First-principles data

[RPBE-D3(0) on r2SCAN+rVV10 geometries] one molecule of H2S on freestanding holey graphene with one carbon hexagon removed and the 6 C atoms bordering the hole exchanged for O (remark: r2SCAN+rVV10 missed its lab check on the few such cases measured; partly strain, at r2SCAN+rVV10's lattice constant): ΔETS for permeation (vs. free gas) = 1.30 eV, through-plane migration barrier (physisorbed state → TS) = 1.54 eV